Simulation summary

[PBE+D3(BJ)] In3SbS2Se4 in Cm, No. 8, +1.5% [100] uniaxial strain, lateral dimensions fixed: conduction-band effective mass = 0.13 m_e
[rev-vdW-DF2] Sc3InAl2N6 in C2, No. 5: conduction-band effective mass = 0.47 m_e
[LAK] magnesium sulphate (MgSO4) in Cmcm, No. 63, -1% (001) biaxial strain: conduction-band effective mass = 0.48 m_e
[PBEsol] gahnite (zinc aluminate): conduction-band effective mass = 0.34 m_e